DFT results

| crystal | symmetry | case | theory | result |
|---|---|---|---|---|
| Bi₂ZnK₄(110) | C222₁, No. 20 | top layer a half layer of K, then K | r²SCAN+rVV10 | surface relaxation Δz of the outer K atoms (relative to the slab center, outward positive) -0.07 Å |
| K2Be(SeO4)2·2H2O | P21/c | (100) surface, ending in O over O and H | r²SCAN | surface relaxation Δz of the outer O atoms (relative to the slab center, outward positive) 0.06 Å |
| orthorhombic perovskite NbEuO₃(110) | - | top layer a half layer of Nb, then O | r²SCAN | surface relaxation Δz of the outer Nb atoms (relative to the slab center, outward positive) -0.62 Å |
| Sc₅AsS₄(001) | Immm, No. 71 | top layer a half layer of ScAs, then ScS | r²SCAN | surface relaxation Δz of the outer Sc atoms (relative to the slab center, outward positive) -0.34 Å; surface relaxation Δz of the outer As atoms (relative to the slab center, outward positive) 0.13 Å |
| ThCu₂Ba₂S₅(100) | C2/m, No. 12 | top layer Ba, then S | r²SCAN | surface relaxation Δz of the outer Ba atoms (relative to the slab center, outward positive) -0.46 Å |
| chromyl fluoride (CrO₂F₂) | P2₁/c, No. 14 | (101̄)-oriented surface, top layer O, then F | r²SCAN+rVV10 | surface relaxation Δz of the outer O atoms (relative to the slab center, outward positive) 0.13 Å |
| GaZr(101) | I4₁/amd, No. 141 | top layer Zr, then Ga and Zr | r²SCAN | surface relaxation Δz of the outer Zr atoms (relative to the slab center, outward positive) -0.32 Å |
| PtMgLaGe₂(001) | I4̄m2, No. 119 | top layer a half layer of La, then Ge | r²SCAN | surface relaxation Δz of the outer La atoms (relative to the slab center, outward positive) -0.38 Å |
| ordered ScIn₀.₇₅Al₀.₂₅(104) | P4/mmm, No. 123 | top layer Sc₄In₃Al, then Sc₄In₃Al | r²SCAN | surface relaxation Δz of the outer Al atoms (relative to the slab center, outward positive) -0.23 Å |
| Sc₃P₂(001) | Pnma, No. 62 | top layer a half layer of P, then Sc, Sc, P, Sc, Sc, P, Sc, Sc and 2 P | r²SCAN | surface relaxation Δz of the outer P atoms (relative to the slab center, outward positive) -0.35 Å |
| VNa₃OS₃(110) | Cmc2₁, No. 36 | top layer NaS, then Na | r²SCAN | surface relaxation Δz of the outer Na atoms (relative to the slab center, outward positive) -0.12 Å; surface relaxation Δz of the outer S atoms (relative to the slab center, outward positive) 0.09 Å |
| CuAl2-type dimolybdenum boride(001) | - | top layer a half layer of B, then 2 Mo | r²SCAN | surface relaxation Δz of the outer B atoms (relative to the slab center, outward positive) -0.50 Å |
| Sn₂Cu₂Ca(100) | C2/m, No. 12 | top layer a half layer of Ca, then Sn | r²SCAN | surface relaxation Δz of the outer Ca atoms (relative to the slab center, outward positive) -0.51 Å |
| indium monosulfide (InS) | I4/mmm, No. 139 | (211)-oriented surface, top layer S, then In | r²SCAN | surface relaxation Δz of the outer S atoms (relative to the slab center, outward positive) 0.15 Å |
| groatite (NaCaMn₂H₂P₃O₁₂) | - | (110)-oriented surface, top layer O, then O and MnH₂O | r²SCAN+U | surface relaxation Δz of the outer O atoms (relative to the slab center, outward positive) -0.29 Å |
| Ni₂Sc(100) | Fd3̄m, No. 227 | top layer a half layer of Sc, then 2 Ni | r²SCAN | surface relaxation Δz of the outer Sc atoms (relative to the slab center, outward positive) -0.17 Å |